{"compound": "m-HfO2 (011) slab in vacuum (P21/c, 8 cation layers)", "system": "with 4 H2O taken up on each face per 37 Å² cell", "method": "r2SCAN on r2SCAN+rVV10 geometries", "remark": "not checked against measurements; some molecules are loosely bound and turn easily; sensitive to the arrangement of H", "magnitude of the difference between its faces' vacuum levels [eV]": 0.01}
{"compound": "non-crystalline SiO2 with 4.1 surface OH groups per square nanometer", "system": "reaction O-H* + MoCl5 → O-MoCl4* + HCl at a full inhibitor layer of (dimethylamino)trimethylsilane (bound by SiMe3(NMe2) + H* → SiC3H9* + C2H7N; 2.8 per nm²), less one molecule per cell,, 1.45 nm² cell", "method": "r2SCAN+rVV10", "remark": "one patch of a glass that a learned potential made; the slab has a lower form", "reacting H-Cl distance at the transition state [Å]": 1.47, "reacting Mo-O distance at the transition state [Å]": 1.99, "reacting O-H distance at the transition state [Å]": 1.31, "reacting Mo-Cl distance at the transition state [Å]": 2.63}